wurtzite GaN, Va_N–Fe_Ga complex, charge 0, spin 2, about Cs symmetry, nucleus: Ga with 4 N at 1.95 Å, 3.22 Å from the atom with the most spin by HSE (remark: the isotropic part lacks core polarization) → principal ⁶⁹Ga hyperfine value (smallest in size) 9.39 MHz, principal ⁶⁹Ga hyperfine value (middle in size) 9.99 MHz, principal ⁶⁹Ga hyperfine value (largest in size) 12.6 MHz